Computed values

Q: What does PBE give for an atomically thin sheet of WSe2?
A: The reciprocal of the direction-averaged inverse hole effective mass is 0.432 m₀ and the average two-dimensional elastic modulus E2D is 115.0 N/m.

Q: What does PBEsol give for Ga2CS in P3m1?
A: The reciprocal of the direction-averaged inverse hole effective mass is 0.315 m₀, the Voigt–Reuss–Hill shear modulus is 54.82 GPa, the E_Hill is 138.3 GPa, the elastic stiffness constant C11 is 217.1 GPa, the elastic stiffness constant C12 is 70.94 GPa and the elastic stiffness constant C13 is 35.07 GPa.

Task: estimate the PBE result for SnGeO4 in Pmn21 (+3.38% shear strain between [001] and [100]) (remark: doubtful: the differences between the cells may be largely numerical noise or rounding).
Answer: reciprocal of the direction-averaged inverse hole effective mass 1.551 m₀

Task: estimate the r2SCAN result for beta-Zn2P2O7 in C2/m (at 3 GPa).
Answer: reciprocal of the direction-averaged inverse hole effective mass 1.335 m₀

Task: estimate the r2SCAN+rVV10 result for BaPbHf2O6 in P4/mmm (remark: doubtful).
Answer: reciprocal of the direction-averaged inverse hole effective mass 1.589 m₀

Q: What does r2SCAN give for RuAsP in Pmn21?
A: The reciprocal of the direction-averaged inverse hole effective mass is 0.320 m₀.

Task: estimate the PBE+D3 result for Ag3PO3 in R3c.
Answer: reciprocal of the direction-averaged inverse hole effective mass 0.634 m₀

Task: estimate the PBEsol result for Ba3GaPO7 in P63mc.
Answer: reciprocal of the direction-averaged inverse hole effective mass 1.584 m₀

Q: What does LDA give for MoSeTe in P-6m2 (+1% biaxial strain in the (0001) plane)?
A: The reciprocal of the direction-averaged inverse hole effective mass is 0.917 m₀.

Q: What does r2SCAN+rVV10 give for Sr2TiZrO6 in P4/mmm (on the lattice of Ca2TiZrO6) (remark: doubtful)?
A: The reciprocal of the direction-averaged inverse hole effective mass is 1.281 m₀.

Q: What does PBEsol give for otavite (CdCO3) in R-3c (+4.5% biaxial strain in the (0001) plane, other dimensions held)?
A: The reciprocal of the direction-averaged inverse hole effective mass is 1.869 m₀, the energy relative to the unstrained structure is 35.36 meV/atom and the ⟨σ∥⟩ (tension positive) is 10.22 GPa.

Task: estimate the r2SCAN result for Cu2InAlO4 in Imm2 (remark: doubtful).
Answer: reciprocal of the direction-averaged inverse hole effective mass 3.290 m₀

Task: estimate the GLLB-SC result for LiBiSeTe in Pmn21 (+3% uniaxial strain along [001], other dimensions held).
Answer: reciprocal of the direction-averaged inverse hole effective mass 0.816 m₀

Task: estimate the PBEsol result for Zr2N2S in P63/mmc (+1.5% shear strain between [1-100] and [11-20]).
Answer: reciprocal of the direction-averaged inverse hole effective mass 0.448 m₀

Q: What does LDA give for SrCaC2O6 in Pmc21?
A: The reciprocal of the direction-averaged inverse hole effective mass is 3.785 m₀.

Task: estimate the revPBE result for YSc2InN4 in P4mm (at 7.5 GPa).
Answer: reciprocal of the direction-averaged inverse hole effective mass 0.396 m₀

Q: What does TPSS give for K4ZnP2 in C2221 (+1.5% biaxial strain in the (001) plane) (remark: doubtful)?
A: The reciprocal of the direction-averaged inverse hole effective mass is 1.481 m₀.

Task: estimate the rVV10 result for In4GaAlP6 in Cm (+1.5% uniaxial strain along [100]).
Answer: reciprocal of the direction-averaged inverse hole effective mass 0.165 m₀

Q: What does PBE give for CdZn3O4 in Cm (at 12 GPa)?
A: The reciprocal of the direction-averaged inverse hole effective mass is 0.281 m₀.

Q: What does r2SCAN give for cubic Pb2ScTaO6 in Fm-3m (remark: doubtful)?
A: The reciprocal of the direction-averaged inverse hole effective mass is 0.782 m₀.

Q: What does r2SCAN+rVV10 give for Tl2BrCl in P4/mmm (remark: doubtful)?
A: The reciprocal of the direction-averaged inverse hole effective mass is 0.354 m₀.

Task: estimate the PBE result for BaSrHf2O6 in P4/mmm (+4.5% shear strain between [110] and [001]) (remark: doubtful).
Answer: reciprocal of the direction-averaged inverse hole effective mass 1.302 m₀

Q: What does PBEsol give for YSc2Ga3N6 in Cm?
A: The reciprocal of the direction-averaged inverse hole effective mass is 0.721 m₀.

Q: What does PBEsol give for SiWO5 in Pm (+1.5% biaxial strain in the (001) plane, other dimensions held) (remark: doubtful)?
A: The reciprocal of the direction-averaged inverse hole effective mass is 3.567 m₀.

Q: What does PBEsol give for Sr3NAs in Pnma?
A: The reciprocal of the direction-averaged inverse hole effective mass is 0.420 m₀.

Q: What does LDA give for Mg6SeSTe4 in P3?
A: The reciprocal of the direction-averaged inverse hole effective mass is 0.472 m₀.

Q: What does r2SCAN give for CdSn5O6 in P4mm (remark: doubtful: the gap is so narrow that the bands may be inverted)?
A: The reciprocal of the direction-averaged inverse hole effective mass is 1.242 m₀.

Task: estimate the RPBE result for Ta2O5 in Cmmm.
Answer: reciprocal of the direction-averaged inverse hole effective mass 2.160 m₀

Task: estimate the GLLB-SC result for Li3Bi in P63/mmc (-2.4% uniaxial strain along [0001], other dimensions held).
Answer: reciprocal of the direction-averaged inverse hole effective mass 0.311 m₀

Task: estimate the PBEsol result for B2Te5 in I4/m.
Answer: reciprocal of the direction-averaged inverse hole effective mass 0.294 m₀, Voigt–Reuss–Hill shear modulus 25.15 GPa, E_Hill 57.92 GPa, elastic stiffness constant C11 60.67 GPa and elastic stiffness constant C12 -4.74 GPa

Q: What does PBEsol give for La3Ge2N3O4 in I-4m2?
A: The reciprocal of the direction-averaged inverse hole effective mass is 1.059 m₀.

Q: What does PBE give for InAl2As2Sb in Cm?
A: The reciprocal of the direction-averaged inverse hole effective mass is 0.117 m₀.